DFT results

- cubic TaIr₃ (100)/orthorhombic MgB₇ (010) Schottky contact: r²SCAN+rVV10 with HSE06 band edges (remark: this method failed a lab check: a barrier's change between two metals on one substrate) barrier height ΦBn 1.08 eV, barrier height ΦBp 1.07 eV
- amorphous P0.6Al0.4O2.1 on 4H-SiC: r²SCAN with hybrid band edges (remark: a learned potential made the glass; this method failed a lab check: barrier for electrons) CBO (P₀.₆Al₀.₄O₂.₁ − 4H-SiC) 3.11 eV
- cubic Ag (111)/orthorhombic Ag₃PS₄ (010) Schottky contact: r²SCAN+rVV10 with HSE06 band edges (remark: this method failed a lab check: a barrier's change between two metals on one substrate) barrier height ΦBn 1.11 eV, barrier height ΦBp 1.18 eV
- Fm-3m TbAs(100) on R-3m CuGaO2(01-12): r²SCAN+rVV10 with HSE06 band edges (remark: this method failed a lab check: a barrier's change between two metals on one substrate; 4f levels left out) barrier height ΦBn 0.510 eV, barrier height ΦBp 1.93 eV
- tetragonal TaO₂ (100)/orthorhombic LaBO₃ (011) Schottky contact, coincidence cell 2: r²SCAN+rVV10 with HSE06 band edges (remark: this method failed a lab check: a barrier's change between two metals on one substrate) barrier height ΦBn 4.63 eV, barrier height ΦBp 2.10 eV
- Pb (100)–single-layer BiOBr interface: r²SCAN+rVV10 with HSE06 band edges (remark: this method failed a lab check: a barrier's change between two contacts, against spectra) barrier height ΦBn -0.363 eV, barrier height ΦBp 3.47 eV
- hexagonal TaS₂ (0001)/cubic ScF₃ (100) Schottky contact, coincidence cell 2: r²SCAN+rVV10 with HSE06 band edges (remark: this method failed a lab check: a barrier's change between two metals on one substrate) barrier height ΦBn 3.01 eV, barrier height ΦBp 5.79 eV
- W (110) (Im3̄m)/cubic BP (110) Schottky contact: r²SCAN+rVV10 with HSE06 band edges (remark: this method failed a lab check: a barrier's change between two metals on one substrate) barrier height ΦBn 0.853 eV, barrier height ΦBp 1.10 eV
- Co (101̄0)–single-layer HfS₂ interface: r²SCAN+rVV10 with HSE06 band edges (remark: this method failed a lab check: a barrier's change between two contacts, against spectra) barrier height ΦBn 0.377 eV, barrier height ΦBp 1.68 eV
- cubic V (111)/tetragonal BaSe₃ (100) Schottky contact: r²SCAN+rVV10 with HSE06 band edges (remark: this method failed a lab check: a barrier's change between two metals on one substrate) barrier height ΦBn 0.562 eV, barrier height ΦBp 1.30 eV
- tetragonal In (101)/hexagonal BN (0001) Schottky contact: r²SCAN+rVV10 with HSE06 band edges (remark: this method failed a lab check: a barrier's change between two metals on one substrate) barrier height ΦBn 2.46 eV, barrier height ΦBp 3.05 eV
- W (100) (Im3̄m)/tetragonal Ba₄As₂O (001) Schottky contact: r²SCAN+rVV10 with HSE06 band edges (remark: this method failed a lab check: a barrier's change between two metals on one substrate) barrier height ΦBn -0.0438 eV, barrier height ΦBp 1.18 eV
- Pnma PtSi(011) on I4/mmm Bi2O2Se(112): r²SCAN+rVV10 with HSE06 band edges (remark: this method failed a lab check: a barrier's change between two metals on one substrate) barrier height ΦBn -0.677 eV, barrier height ΦBp 1.63 eV
- P63/mmc Ti3AlC2(0001) on Pna21 ZnGeN2(120), fit 2: r²SCAN+rVV10 with HSE06 band edges (remark: this method failed a lab check: a barrier's change between two metals on one substrate) barrier height ΦBn 0.665 eV, barrier height ΦBp 2.60 eV
- interface between Ir (111) and BeAl₂O₄ (100): r²SCAN+rVV10 with HSE06 band edges barrier height ΦBn 5.67 eV
- interface between K (110) and polar orthorhombic hafnia-structured HfO₂ (100): r²SCAN+rVV10 with HSE06 band edges barrier height ΦBn 1.11 eV
- cubic Na (100)/tetragonal GeO₂ (100) Schottky contact, coincidence cell 2: r²SCAN+rVV10 with HSE06 band edges (remark: this method failed a lab check: a barrier's change between two metals on one substrate) barrier height ΦBn -0.437 eV, barrier height ΦBp 4.19 eV
- Fm-3m Pd(111) on R-3m Ba3P2O8(0001): r²SCAN+rVV10 with HSE06 band edges (remark: this method failed a lab check: a barrier's change between two metals on one substrate) barrier height ΦBn 4.62 eV, barrier height ΦBp 2.44 eV
- Cmcm ScGe(010) on I-42d ZnSnP2(110): r²SCAN+rVV10 with HSE06 band edges (remark: this method failed a lab check: a barrier's change between two metals on one substrate) barrier height ΦBn 0.938 eV, barrier height ΦBp 0.779 eV
- FeGe contact to AlP (110): r²SCAN with HSE06 band edges (remark: this method failed a lab check: a barrier's change between two contacts on one III–V crystal; this method failed a lab check: a barrier's change between two nitrides or other such compounds on Si or Ge) barrier height ΦBn 0.718 eV, barrier height ΦBp 1.54 eV
- hexagonal TaB₂ (101̄1)/trigonal Ge₃N₄ (101̄0) Schottky contact: r²SCAN+rVV10 with HSE06 band edges (remark: this method failed a lab check: a barrier's change between two metals on one substrate) barrier height ΦBn 1.71 eV, barrier height ΦBp 2.11 eV
- cubic Pt (100)/orthorhombic LaInO₃ (100) Schottky contact: r²SCAN+rVV10 with HSE06 band edges (remark: this method failed a lab check: a barrier's change between two metals on one substrate) barrier height ΦBn 1.90 eV, barrier height ΦBp 2.45 eV
- hexagonal Re (101̄1)/hexagonal AlN (101̄0) Schottky contact, coincidence cell 2: r²SCAN+rVV10 with HSE06 band edges (remark: this method failed a lab check: a barrier's change between two metals on one substrate) barrier height ΦBn 2.69 eV, barrier height ΦBp 2.96 eV
- interface between CuAu (101) and SrF₂ (111): r²SCAN+rVV10 with HSE06 band edges barrier height ΦBn 4.06 eV